Relaxed structures from a DFT study of one N2 molecule in silicon-rich hydrogenated amorphous silicon nitride (SiN:H) with 13% H (modelled as Si52N56H16)

They can include metastable forms, forms that only their symmetry keeps from distorting, and reference structures, such as a clean host or a free molecule. Many lattices were held, and may come from another functional. Learned potentials proposed many of the starting structures, and made any amorphous part.

A cell of the film with one added N2 (16 H, 58 N and 52 Si atoms), relaxed in r2SCAN+rVV10:
126
Lattice="11.099 -0.0398 -0.0153 -0.0393 11.3021 -0.1179 -0.0156 -0.1183 11.2209" pbc="T T T"
N 1.438 7.092 -0.006
Si 3.148 7.51 -0.045
Si 8.28 7.831 -0.03
N 7.444 9.319 -0.033
Si 0.855 5.421 0.07
Si 10.694 1.636 0.307
Si 1.693 2.601 0.332
N 9.918 8.074 0.482
N 4.951 10.022 0.512
Si 3.594 4.746 0.591
N 10.34 5.117 0.572
N 9.357 2.602 0.911
N 1.934 4.311 0.854
Si 0.831 10.489 0.908
N 4.063 6.374 0.969
N 8.782 11.145 1.014
H 4.42 1.13 1.091
Si 7.435 5.993 1.07
Si 3.482 9.389 1.123
N 2.488 10.782 1.093
Si 6.36 9.437 1.276
H 5.294 3.282 1.38
Si 3 1.104 1.454
N 4.332 3.575 1.516
N 0.031 0.556 1.568
N 8.338 0.275 2.045
Si 5.466 6.467 2.013
H 6.188 1.476 2.129
Si 10.414 8.279 2.109
N 0.63 9.42 2.219
Si 10.018 5.523 2.265
N 6.329 8.034 2.326
H 6.809 10.406 2.258
N 8.458 6.265 2.47
N 0.036 6.827 2.574
N 3.25 8.581 2.688
Si 9.317 2.581 2.776
N 2.799 1.726 3.048
Si 3.64 3.191 3.056
N 9.161 8.845 3.169
Si 10.802 0.733 3.309
N 10.101 4.09 3.275
Si 7.84 7.717 3.372
Si 1.899 9.408 3.45
H 6.008 10.797 3.412
Si 6.183 1.724 3.585
N 4.974 6.037 3.61
N 7.81 2.514 3.79
N 5.097 3.028 3.931
Si 3.749 7.371 3.885
N 2.311 6.34 4.069
Si 0.755 6.991 4.115
N 5.555 0.125 4.18
H 8.006 5.077 4.167
Si 9.596 10.155 4.32
N 2.665 10.7 4.275
Si 2.011 0.959 4.359
Si 2.451 4.66 4.41
Si 5.162 4.581 4.676
N 1.062 8.581 4.716
H 8.296 10.672 4.846
Si 7.878 3.847 4.94
Si 4.287 10.404 4.908
Si 10.54 4.409 4.959
N 10.641 6.136 4.982
N 4.322 8.586 5.026
N 1.062 3.902 5.241
N 3.715 4.769 5.556
N 6.427 4.173 5.768
N 2.434 1.599 5.924
Si 7.453 7.916 5.901
N 9.245 3.844 6.027
Si -0.024 9.171 6.03
N 6.197 6.799 6.283
Si 10.318 6.922 6.428
Si 5.07 8.095 6.521
Si 1.483 2.874 6.595
N 6.469 9.197 6.554
N 4.438 10.951 6.572
H 10.9 1.405 6.663
H 4.806 2.24 6.922
N 8.798 7.565 6.912
Si 3.755 1.2 7.046
Si 6.333 5.281 7.032
H 6.989 0.482 7.056
Si 3.318 5.122 7.131
Si 6.041 10.668 7.286
N 0.129 2.143 7.358
H 1.095 10.795 7.391
N 10.54 5.53 7.505
N 0.258 10.218 7.522
N 2.252 6.457 7.634
N 2.494 3.729 7.668
Si 9.255 4.4 7.739
H 8.977 1.231 7.912
N 4.842 5.284 7.87
N 7.63 4.915 8.102
Si 3.34 7.772 8.151
H 2.548 9.004 8.362
Si 0.722 6.094 8.506
Si 10.093 1.883 8.642
Si 9.194 7.92 8.572
N 9.106 9.603 9.009
N 6.078 10.419 9.027
N 10.886 7.467 9.057
Si 10.684 10.409 9.172
H 2.145 11.031 9.168
Si 3.148 0.852 9.311
N 9.588 3.421 9.266
Si 2.438 3.824 9.348
Si 4.875 5.742 9.514
N 1.067 4.853 9.648
Si 7.262 5.602 9.648
N 8.169 7.076 9.602
N 3.997 7.252 9.671
Si 7.668 10.236 9.799
N 10.548 0.77 9.895
N 2.328 2.252 9.954
N 3.838 4.515 10.135
H 8.045 0.315 10.275
Si 5.056 11.085 10.334
N 0.477 9.741 10.549
Si 0.172 8.043 10.652
H 5.959 0.854 11.025
Si 9.252 3.845 10.993
N 7.736 4.652 11.051
